Si–O bond cleavage in the low-k organosilicate cluster model Si(OSiH3)2(CH3)–OSiH3 by HF with HCl in aqueous solution, microsolvated by 3 additional H2O, c(preassociated etchant) = 1 mol/L, associative path by r2SCAN-D4/SMD//B3LYP-D4 (remark: this method missed its lab check) -> relative Gibbs energy of the pre-reactive complex (25 °C, separated reactants as zero) 31.6 kJ/mol, relative Gibbs free energy of TS1 (Si-F bond forming and 3 H transfers, 25 °C, separated reactants set to zero) 76.2 kJ/mol, relative Gibbs energy of intermediate 1 (adduct, 25 °C, separated reactants = 0) 61.2 kJ/mol, free energy of intermediate 2 (an adduct) with respect to the isolated reactants at 25 °C 62.0 kJ/mol, Gibbs energy ΔG of the post-reactive complex relative to the reactants at infinite separation (25 °C) 23.2 kJ/mol
aqueous cleavage of the Si-N bond of Si(OPO(OH)2)(OH)2-NHSiH3 (a cluster model of nitride in phosphoric acid) by OH⁻, 1 M etchant, 3 more waters treated explicitly, associative channel by ωB97M-V/SMD//B3LYP-D4 (remark: this method missed its lab check) -> relative Gibbs energy of the pre-reactive complex (25 °C, separated reactants as zero) -91.8 kJ/mol, Gibbs free energy of the first transition state (Si-O bond formation and H transfer) relative to the separated reactants at 25 °C -34.1 kJ/mol, Gibbs free energy of the intermediate (adduct) relative to the separated reactants at 25 °C -92.8 kJ/mol, relative free energy of TS2 at 25 °C (Si-N cleavage, separated reactants taken as zero) -77.7 kJ/mol, Gibbs energy ΔG of the post-reactive complex relative to the reactants at infinite separation (25 °C) -115.9 kJ/mol
Ge–Ge bond cleavage by water in the Ge cluster model GeF3-GeH3 in the aqueous phase, associative reaction in pure water with 3 more waters included explicitly by PBE0-D3(BJ)/SMD//B3LYP-D4 (remark: this method missed its lab check) -> relative Gibbs energy of the pre-reactive complex (25 °C, separated reactants as zero) 24.3 kJ/mol, relative Gibbs energy of intermediate 1 (adduct, 25 °C, separated reactants = 0) 11.7 kJ/mol, free energy of intermediate 2 (an adduct) with respect to the isolated reactants at 25 °C 36.6 kJ/mol, Gibbs energy of the third transition state relative to the separated reactants (Ge-Ge breaks and 2 H transfers, 25 °C) 186.6 kJ/mol, Gibbs energy ΔG of the post-reactive complex relative to the reactants at infinite separation (25 °C) 28.3 kJ/mol
Ge–O bond cleavage in GeF3-OGe(OH)3 (a cluster model of GeO2) by HCl in aqueous solution, microsolvated by 3 additional H2O, c(preassociated etchant) = 1 mol/L, associative path by LC-ωPBE-D3(BJ)/SMD//B3LYP-D4 (remark: this method missed its lab check) -> relative Gibbs energy of the pre-reactive complex (25 °C, separated reactants as zero) 9.4 kJ/mol, relative Gibbs energy of intermediate 1 (adduct, 25 °C, separated reactants = 0) -7.6 kJ/mol, Gibbs free energy of TS2 (Ge–Cl bond formation) relative to the separated reactants at 25 °C 2.8 kJ/mol, free energy of intermediate 2 (an adduct) with respect to the isolated reactants at 25 °C -31.0 kJ/mol, Gibbs energy of the third reaction intermediate (adduct) minus the summed Gibbs energies of the individual reactants at 25 °C -36.3 kJ/mol, fourth transition-state free energy with respect to infinitely separated reactants (hydrogen transfer, 25 °C) -22.6 kJ/mol